Simulation summary

| compound | method | remark | result |
|---|---|---|---|
| Zn₂SnO₄ (010) (Imma) [spinel (110)] on BAs (110) (F4̄3m) | r²SCAN+rVV10 | - | work of separation (WoS) 2.69 J m-2; smallest cross-interface atomic separation 1.40 Å; dipole potential step across the interface -0.97 eV |
| I4/mmm RbAgO(110) on P63/mmc LaSeF(0001) | r²SCAN+rVV10 | - | work of separation (WoS) 0.65 J m-2; smallest cross-interface atomic separation 2.19 Å; dipole potential step across the interface -0.95 eV |
| P63/mmc WSe2(0001) on P42/mnm FeGa3(111) | r²SCAN+rVV10 | - | work of separation (WoS) 0.57 J m-2; smallest cross-interface atomic separation 2.55 Å; dipole potential step across the interface -0.01 eV |
| Sb(0001) on BeAl2O4(100) (olivine structure) | r²SCAN+rVV10 | this method failed a lab check: a work of adhesion's change between two substrates | interfacial cleavage energy 0.54 J m-2; work of adhesion W_ad (at most 2γ_metal) 0.54 J m-2; Young–Dupré contact angle 38 degrees |
| Ir (100) (Fm3̄m) on K₂UO₄ (001) (I4/mmm) | r²SCAN+rVV10 | this method failed a lab check: work of separation | work of separation (WoS) 0.54 J m-2 |
| CuZn (110)/CdF₂ (111) (fluorite structure) | r²SCAN+rVV10 | this method failed a lab check: a work of adhesion's change between two substrates | interfacial cleavage energy 0.72 J m-2; work of adhesion W_ad (at most 2γ_metal) 0.72 J m-2; Young–Dupré contact angle 124 degrees |
| In₂O₃ (110) (Ia3̄) on B (112̄0) (R3̄m) | r²SCAN+rVV10 | - | work of separation (WoS) 3.15 J m-2; smallest cross-interface atomic separation 1.40 Å; dipole potential step across the interface 0.19 eV |
| Ga₂O₃ (100) (C2/m) on FeAs₂ (101) (Pnnm) | r²SCAN+rVV10 | - | work of separation (WoS) 0.65 J m-2; smallest cross-interface atomic separation 2.44 Å; dipole potential step across the interface -0.38 eV |
| BaSnO₃ (110) (Pm3̄m) on HfO₂ (110) (Pca2₁) | r²SCAN+rVV10 | - | work of separation (WoS) 2.17 J m-2; smallest cross-interface atomic separation 1.95 Å; dipole potential step across the interface 0.96 eV |
| Pnnm Ti2Se(010) on P63/mmc Ti(0001) | r²SCAN+rVV10 | - | work of separation (WoS) 3.44 J m-2; smallest cross-interface atomic separation 2.40 Å; contact potential difference Φ(Ti₂Se) − Φ(Ti) -0.94 eV |
| CuBS₂ (103) (I4̄2d) on SrCaSn (001) (Pnma) | r²SCAN+rVV10 | - | work of separation (WoS) 1.04 J m-2; smallest cross-interface atomic separation 2.53 Å; dipole potential step across the interface 1.57 eV |
| Zr₃N₄ (100) (Pnma) on TiS₃ (101) (P2₁/m) | r²SCAN+rVV10 | - | work of separation (WoS) 1.32 J m-2; smallest cross-interface atomic separation 1.93 Å; dipole potential step across the interface -1.54 eV |
| Zr₂Ni (211) (I4/mcm) on Mg₂Sn (110) (Fm3̄m) | r²SCAN+rVV10 | this method failed a lab check: work of separation | work of separation (WoS) 2.19 J m-2 |
| R-3 MgPdF6(01-12) on P21/c TaON(100) | r²SCAN+rVV10 | - | work of separation (WoS) 1.10 J m-2; smallest cross-interface atomic separation 2.09 Å; dipole potential step across the interface 0.71 eV |
| MoTe₂ (001) (P2₁/m) on K₂Se₃ (100) (Cmc2₁) | r²SCAN+rVV10 | this method failed a lab check: work of separation | work of separation (WoS) 0.22 J m-2 |
| ZnS (110) (F4̄3m) on NiSi₃P₄ (102) (I4̄2m) | r²SCAN+rVV10 | - | work of separation (WoS) 1.38 J m-2; smallest cross-interface atomic separation 2.22 Å; dipole potential step across the interface -0.80 eV |